Formula; Space group; Case; measured; Functional; Remark; Result
Al2STe2; No. 12; -; -; DFT (LDA); -; average electron effective mass 0.32 mₑ
Ti5Pt4Au; No. 123; -; -; r2SCAN+rVV10; -; formation energy per atom -0.85 eV per atom
rock-salt MoN; -; -; -; GAM; -; density of electronic states g(E) within roughly 0.4 eV on either side of the Fermi level 0.899 states/eV per atom
AuAlSe2; I-42d; on the lattice of AgAlSe2; -; DFT-r2SCAN; -; average electron effective mass 0.09 mₑ
FeCo4Pt6Mn; No. 25; -; -; DFT-HSE06; doubtful: it relaxed to a cell whose proportions differ from the given one's by over 8%; "density of electronic states g(E) within roughly 0.4 eV on either side of the Fermi level 0.270 states/eV per atom; spin polarization near E_F -25.45 %; maximum site-projected spin moment 4.355 Bohr magnetons"
AlB6N7; No. 146; -; -; PET-OMat-S (machine-learned potential); without LO-TO splitting; top zone-centre optical mode 1386 cm^-1
ZrSn3S5Te3; No. 156; -; -; r2SCAN+D3(BJ); -; "length of lattice vector a 3.802 Å; c 25.19 Å; volumetric mass density 5.216 g cm⁻³; average nearest-neighbor distance ⟨d_NN⟩ 2.675 Å"
WNiCoCu; No. 216; -; -; PBEsol+SOC; doubtful; magnetic moment 0.14 Bohr magnetons per atom
Nb2Mn3Rh; No. 194; -; -; HISS; doubtful: it relaxed to a cell whose proportions differ from the given one's by over 8%; computed E_g 0.00 eV
Nb4Ga3; No. 191; -; -; DFT-PBEsol; -; density of electronic states g(E) within roughly 0.2 eV on either side of the Fermi level 0.843 states/eV per atom
Sb2GaP3; No. 71; -; -; DFT-HSE06; -; computed E_g 0.00 eV
MnFe2Al; No. 216; -; MnFe2Al (L2_1, Fm-3m): saturation moment per atom = 0.395 μB; DFT-r2SCAN; not the ground state; magnetic moment 2.02 Bohr magnetons per atom